{"formula": "tetragonal Zr₂MnIr₂CuAl₂", "sg": "P-4m2", "case": "Pt_Ir defect (site 1 of 2), 1 in 8", "xc": "DFT-LDA", "remark": "doubtful: it includes the strain energy of another functional's geometry", "substitution energy [eV]": -0.08}
{"formula": "BaSrSi", "sg": "Pnma", "case": "(100) surface, 4.2 Å film", "xc": "HSE", "surface energy σ [J/m^2]": 0.47}
{"formula": "TiMo", "sg": "Pmmn", "case": "(010) surface, 11.0 Å film", "xc": "WC", "WF [eV]": 2.94}
{"formula": "tetragonal BaAuAl₂Ge", "sg": "I4mm", "xc": "r²SCAN", "N(E) within ~0.4 eV of EF [states/eV per atom]": 0.296}
{"formula": "orthorhombic CuSbSF₂", "sg": "Cmcm", "xc": "r²SCAN", "electron band mass [m_0]": 0.54}
{"formula": "CeSn", "sg": "P63/mmc", "case": "(10-10) surface, 3.8 Å film", "xc": "BEEF-vdW", "remark": "doubtful: it includes the strain energy of another functional's geometry", "surface energy σ [J/m^2]": 0.75}
{"formula": "kesterite Cu₂ZnGeTe₄", "case": "Cr_Cu defect (site 2 of 2), 1 in 8", "xc": "GGA-PBEsol", "remark": "doubtful: the moment doesn't fit the electron count, so bands are partly filled on this k-mesh", "calculated ε(lowest unoccupied) − ε(highest occupied) [eV]": 0.000}
{"formula": "NiAs-type cobalt(II) sulfide", "sg": "P6₃/mmc", "case": "(10-10)-oriented surface, 14.3 Å film", "xc": "r²SCAN", "surface energy σ [J/m^2]": 0.70}
{"formula": "tetragonal ytterbium rhodium silicide (YbRh₂Si₂)", "sg": "I4/mmm", "case": "Cu_Rh defect, 1 in 10", "xc": "HSE", "substitution energy [eV]": 2.59}
{"formula": "tetragonal Ca₂Sn₂SeS₃", "sg": "I4/mmm", "xc": "r²SCAN", "bulk modulus B [GPa]": 58}
{"formula": "Ag2In2GeO6", "sg": "C2/m", "case": "N substituting for O (4-fold site), 1 in 18", "xc": "r²SCAN", "substitution energy [eV]": 4.40}
{"formula": "TiSe2", "sg": "R-3m", "case": "sheet, 1 layer", "xc": "rVV10", "cleavage energy Ecl [J/m^2]": 0.39}
{"formula": "tetragonal CaLa₂Bi₉", "sg": "P4/mmm", "case": "neutral Hᵢ defect, 24-atom cell, from the pure elements", "xc": "GGA-PBEsol", "energy of formation [eV]": 0.83}
{"formula": "Y3Au4Ga2", "sg": "C2/m", "case": "(001) surface, 7.7 Å film", "xc": "PET-MAD-S 1.6 (machine-learned potential)", "surface energy σ [J/m^2]": 1.12}
{"formula": "rhombohedral Mg₄SeTe₃", "sg": "R3m", "case": "(11-20)-oriented surface, 4.5 Å film", "xc": "HSE", "surface energy σ [J/m^2]": 0.30}
{"formula": "rhombohedral calcium zirconate (CaZrO₃)", "sg": "R3c", "case": "(11-20)-oriented surface, 8.4 Å film", "xc": "HSE", "VBM depth below vacuum [eV]": 6.90}